DFT results

compound, space group, system, theory, remark, result
La-Cu compound LaCu3, Cmcm, -, r2SCAN, -, density 7.79 g/cm^3; energy above the lowest-energy combination of other phases 25 meV per atom; density of states at the Fermi level 0.47 per eV per atom
Ca1 Cr8 O48 Te8 Y7, P-1, -, r2SCAN+U, -, shear modulus of elasticity 74 GPa; Young's modulus (Y) 192 GPa
calcium cadmium arsenide (CaCd2As2), P-3m1, -, an optimally tuned hybrid (PBE-based), -, optimally tuned short-range exact-exchange fraction 23.4 %; ⟨r²⟩ − ⟨r⟩² of the Wannier function used for tuning 4.06 Å²
chromium niobium oxide (Cr2NbO6), P42/mnm, -, r2SCAN+U, -, cell volume per atom 10.4 Å^3/atom
C2 Hf3 O1, C2/m, C_{i}, r2SCAN, with the framework broken, binding energy of a single interstitial C atom -0.53 eV
holmium copper silicide (HoCu11Si), C2/m, -, r2SCAN, -, E_ad of F using r²SCAN -2.076 eV
barium manganese ruthenium oxide (Ba2MnRuO6), R-3m, -, r2SCAN, -, density 6.54 g/cm^3; energy above the lowest-energy combination of other phases 6 meV per atom; E_coh 5.39 eV/atom
thulium hafnium nitride (TmHfN2), P4/mmm, -, r2SCAN, -, density 12.52 g/cm^3; energy above the lowest-energy combination of other phases 57 meV per atom; density of states at the Fermi level 0.19 per eV per atom
lithium lanthanum germanide (LiLa2Ge3), Fmmm, face: (3 1 5), "r2SCAN+rVV10, with faces that a learned potential relaxed and DFT didn't", -, formation energy of a 5 nm nanoparticle from MLIP-relaxed slabs (no DFT relaxation) -0.657 eV/atom
As2 S1 Te2, R-3m, P_{i}, "r2SCAN+rVV10, against HSE06's band edges", relaxed again to a volume 8% larger than its try's, donor level below the CBM 0.48 eV; acceptor ionization energy 0.53 eV; deepest defect level measured from the nearest band edge 0.48 eV
LuMgCuAs2, P3m1, -, r2SCAN, -, magnetic moment per atom 0.00 μB per atom
Ag1 Al1 Ge1 Te4, I-4, -, HSE06, -, calculated energy band gap 1.23 eV
hafnium zirconium nitride (Hf5ZrN3), C2/m, (001)-oriented surface, r2SCAN, -, γ_surf 2.14 J/m^2
KCo(C2H8N2)(CO3)2·H2O, P2/c, -, r2SCAN+U+rVV10, -, magnetic moment per atom 0.00 μB per atom
Ge3 Si3 V10, Fmm2, -, r2SCAN, -, density 6.31 g/cm^3; energy above the lowest-energy combination of other phases 37 meV per atom; E_coh 5.02 eV/atom; density of states at the Fermi level 0.39 per eV per atom
Pd-Pt compound PdPt7, Fm-3m, (211)-oriented surface, r2SCAN, -, γ_surf 1.90 J/m^2
silver molybdenum oxide (Ag6Mo10O33), P-1, -, r2SCAN, -, formation energy -1.74 eV/atom
Bi2S3, Pnma, interstitial O, "the study of a defect (r2SCAN+rVV10, against HSE06's band edges)", -, "E_form (mid-gap Fermi level, growth conditions favoring the defect) 1.24 eV; formation energy of the interstitial with the Fermi level at midgap, referenced to the pure element -0.73 eV"
Fe-Ir compound Fe7Ir, Im-3m, -, r2SCAN, -, maximum local moment m_max 2.92 Bohr magnetons; magnetisation μ_0M 2.38 T; magnitude of the spin polarisation P at the Fermi energy 66 %; energy of the lowest non-ferromagnetic order relative to the ferromagnetic state 159 meV per magnetic atom
Zr3Ru3Ge2B, P-62m, (10-10) surface, r2SCAN, -, γ_surf 2.16 J/m^2
Mg4 S1 Se3, R3m, Al_{i}, a hydrogen-like model (on r2SCAN+rVV10's band mass), a hydrogen-like estimate, HSE06 donor charge transition level below the conduction band minimum 0.07 eV
A15 Nb3Rh, -, -, r2SCAN+rVV10, -, shear modulus of elasticity 97 GPa; Young's modulus (Y) 253 GPa
Ge1 S3 Y4(100) surface, I4/mmm, -, r2SCAN, -, "E_ad (intact NH3, r2SCAN) -0.90 eV"
Ba4 C1 Ca1 Cu2 O9, Amm2, -, r2SCAN+U+rVV10, -, bulk modulus K 85 GPa